## Sc2Ge2Te5 (space group P-3m1), at 2 GPa
DFT (LDA) results
remark: doubtful: the gap is so narrow that the bands may be inverted
directionally averaged hole effective mass (harmonic mean): 0.278 m_0

## Na2TaNbO6 (space group R3), -1% biaxial strain in the (0001) plane
DFT-PBE results
remark: doubtful
directionally averaged hole effective mass (harmonic mean): 2.489 m_0

## Tl2YAuCl6 (thallium yttrium gold chloride) (space group Fm-3m)
DFT-PBE results
directionally averaged hole effective mass (harmonic mean): 0.852 m_0

## ordered In1.5Ga0.5O3 (space group R3), -0.75% equibiaxial strain in (0001)
DFT-PBEsol results
remark: doubtful
directionally averaged hole effective mass (harmonic mean): 1.579 m_0

## CdZnSnO4 (space group Pmma), -1.5% uniaxial strain along [001]
DFT-PBEsol results
remark: doubtful
directionally averaged hole effective mass (harmonic mean): 2.977 m_0

## cubic perovskite AlLaO3, -1% [110] uniaxial strain
SCAN results
remark: doubtful
directionally averaged hole effective mass (harmonic mean): 0.919 m_0

## beta-quartz GeO2 (space group P6222)
DFT-PBEsol results
remark: doubtful
directionally averaged hole effective mass (harmonic mean): 3.478 m_0

## Cs2Pb2ClBr5 (space group Fmm2)
DFT (LDA) results
directionally averaged hole effective mass (harmonic mean): 0.211 m_0
G_Hill: 7.28 GPa
E_Hill: 19.97 GPa